Computed values

solid Zn4(dmae)4(Me)4, molecular crystal, SG P42/n, 2 f.u./primitive cell
functional: rev-vdW-DF2
average Zn–O bond length: 1.996 angstrom
average Zn–C bond length: 1.975 angstrom
average Zn–N bond length: 2.245 angstrom
intermolecular d<sub>min</sub>(H···H): 2.15 angstrom
shortest intermolecular d(C···H): 3.07 angstrom
intermolecular d<sub>min</sub>(C···C): 3.88 angstrom

solid Zn(C8H14NO)2 (C8H14NO has SMILES CCCN=C(C)C=C(C)[O-]), molecular crystal, space group C2, 2 formula units per primitive cell
functional: rev-vdW-DF2
average Zn–O bond length: 1.975 angstrom
average Zn–N bond length: 1.972 angstrom
shortest intermolecular d(O···H): 2.31 angstrom
intermolecular d<sub>min</sub>(H···H): 2.17 angstrom
shortest intermolecular d(C···H): 2.74 angstrom
shortest intermolecular d(Zn···C): 4.09 angstrom